We ran DFT-r2SCAN on ordered KAl0.5Ga0.5Te2 (space group I-42m) and found that its static permittivity is 9.
When titanium aluminum oxide (TiAlO3) (space group R-3) is calculated with DFT-PBEsol, the volume is 9 Å³ per atom.
We ran DFT-HSE06 on calcium scandium boride (CaScB4) (space group P6/mmm) and found that its calculated band gap is 0.0 eV.
When HfPt2Au (space group I4/mmm) is calculated with r²SCAN+SOC, the density of states within about 0.4 eV of the Fermi level is 0.287 states/eV per atom.
When Al2GaB2N5 (space group R3m) (-2.25% biaxial strain in the (0001) plane) is calculated with PET-OMat-S (machine-learned potential), the mean lattice thermal conductivity at 300 K is 21.01 W/(m K), the lattice thermal conductivity across the c axis at 300 K is 22.19 W/(m K), the lattice thermal conductivity along the c axis at 300 K is 18.67 W/(m K) and the mean lattice thermal conductivity at 300 K with a single isotope of each element is 21.34 W/(m K).
We ran PET-MAD-S 1.6 (machine-learned potential) on CuSn4 intermetallic (space group Ccce) (+1% uniaxial strain along [010]) (remark: doubtful) and found that its lowest optical phonon at the zone centre (negative if imaginary) is 32.25 cm⁻¹.
We ran optB86b-vdW on AlLa2SbTe6 (space group Cm) (remark: doubtful: it includes the strain energy of another functional's geometry) and found that its energy of formation is -0.8 eV per atom.
When ScAlPAs (space group R3m) (-1% biaxial strain in the (11-20) plane) is calculated with DFT-PBEsol, the volume is 24 Å³ per atom.
We ran DFT-HSE06 on Rh2LaSi2C (space group I4/mmm) and found that its elastic constant C33 is 310.7 GPa, its elastic constant C44 is 58.74 GPa, its Poisson's ratio (Hill average) is 0.319, its longitudinal speed of sound in a polycrystal is 6.179 km/s, its transverse speed of sound in a polycrystal is 3.188 km/s and its elastic Debye temperature is 421.3 K.
When A15 SnMo3 (-3% biaxial strain in the (001) plane, other dimensions held) is calculated with CHGNet 0.3.0 (machine-learned potential) (remark: without LO-TO splitting), the top optical phonon is 217 cm⁻¹.
When lanthanum tantalum nickel germanide (LaTaNi2Ge2) (space group P-3m1) is calculated with DFT-PBEsol, the resistivity times mean free path, ρλ (in the basal plane) is 13.05 10⁻¹⁶ Ω m², the resistivity times mean free path, ρλ (along c) is 18.86 10⁻¹⁶ Ω m², the Poisson's ratio (Hill average) is 0.288, the longitudinal speed of sound in a polycrystal is 4.810 km/s, the transverse speed of sound in a polycrystal is 2.624 km/s and the elastic Debye temperature is 337.5 K.
When Ag3ScAs2O8 (space group C2/m) (at 2 GPa) is calculated with DFT-HSE06, the calculated smallest direct gap is 2.926 eV.
We ran DFT-PBEsol on ordered Mg0.5Zn0.5Se0.5S0.5 (space group P1) (-1.2% biaxial strain in the (001) plane) and found that its static permittivity is 10.
When Bi2La2O4SeS (space group Pm) is calculated with r²SCAN+D4, the energy of formation is -2.3 eV per atom.
We ran MACE-MPA-0 (machine-learned potential) on rubidium barium tin telluride (Rb2BaSn2Te4) (space group C2/m) and found that its bulk modulus is 14 GPa.
We ran DFT-r2SCAN on SrSn4 intermetallic (space group I4/mmm) and found that its energy of formation is -0.2 eV per atom.
When lithium indium chloride (Li2InCl3) (space group Immm) is calculated with DFT-PBEsol, the energy of formation is -1.5 eV per atom.
When CdPbCaO2Cl2 (space group Cm) is calculated with DFT-r2SCAN, the density is 5.267 g/cm³, the mean distance to the nearest neighbour is 2.363 Å, the lattice constant a is 12.49 Å, the lattice constant b is 3.828 Å, the lattice constant c is 7.248 Å and the β of the conventional cell is 122.7 °.
When gold aluminum sulfide (AuAlS2) (space group P42/m) is calculated with GW (G0W0@HSE06), the calculated smallest direct gap is 5.170 eV.
When hexagonal zirconium monoxide (+1.6% uniaxial strain along [1-100]) is calculated with LAK, the calculated band gap is 0.0 eV.
We ran r²SCAN+D3(BJ) on Sb4Se3 (space group R-3m) (-1% uniaxial strain along [1-100]) and found that its energy relative to the unstrained cell is 0.530 meV/atom and its uniaxial stress, positive in tension is -0.601 GPa.
When CaLaRhNi intermetallic (space group Amm2) is calculated with PET-OMat-S (machine-learned potential), the bulk modulus is 51 GPa.
We ran SG4 on RhCu5 intermetallic (space group P4/mmm) and found that its density of states within about 0.2 eV of the Fermi level is 0.678 states/eV per atom.
When RbReCl6 (space group R-3) (-0.5% biaxial strain in the (10-10) plane) is calculated with DFT-PBEsol, the calculated band gap is 0.0 eV.